[HSE06] diamond (carbon), substitutional Na dopant, charge -2, spin 1/2, about C3v symmetry, nucleus: C with 4 C at 1.47 to 1.56 Å and 1 Na at 2.46 Å, 1.47 Å from the atom with the most spin, mean of 3 alike: ¹³C Fermi contact term a = -24.1 MHz, dipolar ¹³C hyperfine coupling constant T (A∥ = a_iso + 2T) = -1.03 MHz, net unpaired spin inside the atomic Voronoi polyhedron = -0.006 electrons, s-projected spin magnetization within the atom's PAW sphere = -0.004 electrons, p-orbital spin population in the atom's PAW sphere = -0.015 electrons
[DD-PBE0 on HSE06 geometries] monoclinic zirconia (P21/c), C substituting for O next to Sc substituting for Zr, charge +1, spin 1, on the O site with 3 Zr at a mean 2.09 Å, about C1 symmetry, nucleus: C with 1 O at 1.31 Å, 1 Sc at 2.37 Å and 3 Zr at 2.37 to 2.83 Å, part of the defect and with the most spin: ¹³C Fermi contact term a = 52.4 MHz, dipolar ¹³C hyperfine coupling constant T (A∥ = a_iso + 2T) = -30.3 MHz, net unpaired spin inside the atomic Voronoi polyhedron = 1.182 electrons